First-principles data

When an O atom (neighbours Ga at 1.87 Å (which has 4 O), In at 2.13 Å (5 O), In at 2.16 Å (5 O)) in amorphous indium gallium zinc oxide with an atomic ratio of In:Ga:Zn = 3:1:1 (pristine structure from quench run 4, 1 eV line broadening, absolute energy scale set by the measured peak of ZnO) is calculated with r2SCAN with half a core hole (remark: such values missed their lab check; a learned potential made the glass), the onset of the O K-edge absorption (where the cross-section reaches 0.25 Mb) is 531.98 eV, the centroid of the O K-edge absorption (over 528 to 548 eV) is 538.82 eV, the peak energy of the O K-edge absorption (1st of 4 peaks) is 534.6 eV, the peak energy of the O K-edge absorption (2nd of 4 peaks) is 536.0 eV, the peak energy of the O K-edge absorption (3rd of 4 peaks) is 540.5 eV and the peak energy of the O K-edge absorption (4th of 4 peaks) is 546.8 eV.